Calculated properties

RPBE gives a Pt adatom on S-covered Pt(111) (θ = 0.25 ML) (remark: the same calculation in r2SCAN+rVV10 missed its lab check on metal adatoms; the added element's arrangement is assumed) an energy change on adsorbing an isolated atom on the surface (negative if bound) of -3.394 eV. ωB97X-D3(BJ) gives the transition state of the gas-phase abstraction Ni(dmap)2 + CH3 → Ni(CH3N(CH3)CH2C(CH3)O)(dmap) + CH4 (doublet path; dmap: 1-dimethylamino-2-propoxide) a bond-breaking C···H distance of 1.24 Å, a Mayer bond order for the C-H bond being cleaved of 0.60, a length of the forming C–H bond of 1.55 Å and a Mayer bond order of the forming C-H bond of 0.41. rev-vdW-DF2 gives TaF5 adsorbed on Si-terminated TaSi2(10-12) precovered with 13.8 H per nm² (periodic surface cell of 1.53 square nanometres) (remark: this method missed its lab check on clean surfaces) a chemisorption or physisorption energy (negative if bound) of -0.58 eV. r²SCAN gives the complex formed by a carbon-on-sulfur substitution and the sulfur vacancy in tungstenite (WS2) [P63/mmc] (2H polytype, at the measured lattice, charge -1, Cs but nearly C3v symmetry, local vibrational mode: the highest of 3) a Δω_harm (¹²C→¹³C at defect C) of -29.4 cm-1. ωB97M-V//r2SCAN+rVV10 gives the reaction Ga* + 3 F* + 2 Hdmae(g) → Ga vacancy + GaF(dmae)2(g) + 2 HF(g) (dmae = 2-dimethylaminoethoxide) at a top Ga atom (originally bonded to 5 F) on (01-12) GaF3 at the fivefold site (in-plane supercell area: 2.01 nm2) (remark: r2SCAN+rVV10 missed its lab check on which materials etch) a net reaction energy per atom removed of 3.13 eV. r2SCAN on HSE06 geometries gives a cobalt-on-silicon substitution in sinoite (Si2N2O) (charge -1, spin 2, about C1 symmetry, nucleus: N with 2 Si at 1.68 Å and 1 Co at 1.88 Å, 1.88 Å from the atom with the most spin, mean of 2 alike) (remark: in a test radical the isotropic part was over 25% off the all-electron value) an isotropic ¹⁴N hfcc of 9.25 MHz and a ¹⁴N dipolar HFCC A_dip (A∥ = A_iso + 2A_dip) of -1.34 MHz. PBEsol on HSE06 geometries predicts that the complex formed by an aluminum-on-yttrium substitution and a hafnium-on-yttrium substitution in cubic Y2O3 [Ia-3] (charge 0, spin 1/2, on the Y site with 6 O at a mean 2.28 Å and the Y site with 6 O at a mean 2.28 Å, about C1 symmetry, nucleus: Y with 6 O at 2.30 to 2.36 Å, 3.77 Å from the atom with the most spin) has a Voronoi spin population of the atom of 0.141 electrons. ωB97X-D3(BJ) predicts that the transition state of the gas-phase silylation Ni(CH2CHCH2)Cp + Si2Cl6 → Ni(SiCl3)Cp + SiCl3CH2CHCH2 (triplet path) has a magnitude of the imaginary wavenumber of 112 cm-1, a Ni–Cl bond length (additional bond between the reactants) of 2.32 Å, a bond order (Mayer) of the additional Ni···Cl bonding interaction between the reactants of 0.57, a q_Hirshfeld (first reactant fragment) of 0.40 e and a net unpaired spin population on the atoms from the first reactant of 1.93. RPBE at r2SCAN's lattice predicts that Cl on C's site next to Mg on Si's site in 4H-SiC [P63mc] (4H polytype, charge +1, Cs symmetry) (remark: the structure may be metastable in r2SCAN) has an average Mg–C bond length over 3 bonds to the defect Mg of 2.014 Å. LAK on r2SCAN geometries gives an O atom (bonded to 2 In and 2 Zn; 3.40 Å from the defect) at an O vacancy holding two H (charge +2; as one H on metal and a hydroxyl; the missing O was bonded to 1 In, 1 Ga and 2 Zn; nearest metals Ga at 1.9 Å, Zn at 2.0 Å, In at 2.6 Å, Ga at 3.3 Å and Zn at 3.5 Å) in amorphous In-Ga-Zn oxide (In:Ga:Zn = 1:1:4) (remark: such values missed their lab check; a learned potential made the glass; the structure isn't a minimum in HSE06) a ¹⁷O quadrupolar coupling constant C_Q of 2.60 MHz. HSE06 ΔSCF on r2SCAN+rVV10 geometries predicts that a Hf atom (bonded to 4 I, and to 2 O of the surface) of intact adsorbed HfI4 on amorphous SiO2 with 2.1 OSiMe3 and 2.1 OH per nm² (coverage 0.69 per nm²) (remark: not checked against measurements; one small patch, and a learned potential made the glass; the surface is metastable, as it has a lower form; less sure for a transition metal in a compound) has a Hf 4f7/2 binding energy shift relative to Hf bonded to 4 I in gas-phase HfI4 of -1.58 eV. r2SCAN+rVV10 gives the etch step (*Ge)(*Si)GeCl2 + H(g) → (*Si)GeHCl2 + *Ge• (H• breaking the Ge-Ge back bond; once the site has reacted with 1 Cl2) on Cl-terminated Si0.5Ge0.5(100)-(2×1) with one Cl per dimer atom (at a site with one Ge that starts bonded to Cl at 2.18, Cl at 2.27, Si at 2.44 and Ge at 2.52 Å, whose 2.52 Å bond breaks, 1.22 nm² cell) (remark: includes the strain of a crowded layer; one random arrangement of the alloy; other bonds change too) a Δμ⊥ per cell (initial surface → adsorbed products, outward positive) of 0.10 e Å.